{"compound": "mono-H-terminated Si(111), one H per top-layer Si", "system": "etch step (*Si)SiHF2 + HF(g) + H2O(g) → *SiH + H2O(g) + SiHF3(g) (HF breaking the last Si-Si back bond, with H2O as the proton's relay), 1.15 nm² supercell", "method": "transition-state theory on rev-vdW-DF2//r2SCAN+rVV10", "remark": "r2SCAN+rVV10 missed its lab check on barriers", "common logarithm of the elementary-step rate constant in s⁻¹ at 25 °C, referenced to the adsorbed state": -6.8, "common logarithm of the elementary-step rate constant in s⁻¹ at 250 °C, referenced to the adsorbed state": 0.7, "common logarithm of the elementary-step rate constant in s⁻¹ at 600 °C, referenced to the adsorbed state": 4.6}